| compound | space group | system | functional | computed bandgap energy [eV] |
|---|---|---|---|---|
| In$_2$AsP | P-4m2, tetragonal | +2% strain along [001], no Poisson relaxation | revPBE+D3(BJ) | 0.00 |
| BaCaLuAsO$_6$ | P4$_2$/mmc, tetragonal | (001) biaxial strain, ε = +2% | HSE06@PBE | 4.53 |